Q: What does r2SCAN meta-GGA give for Sr$_2$CuZn$_4$Ge$_3$ (space group P$\bar{4}$m2)?
A: The mean Bader effective charge Q$_B$ of Sr is 1.37 e, the mean Bader effective charge Q$_B$ of Cu is -0.31 e, the mean Bader effective charge Q$_B$ of Zn is 0.02 e and the mean Bader effective charge Q$_B$ of Ge is -0.84 e.

Task: estimate the r2SCAN meta-GGA result for ScRu2SiC (space group Cmcm).
Answer: mean Bader effective charge Q$_B$ of Sc 1.75 e, mean Bader effective charge Q$_B$ of Ru -0.49 e, mean Bader effective charge Q$_B$ of Si 0.43 e and mean Bader effective charge Q$_B$ of C -1.21 e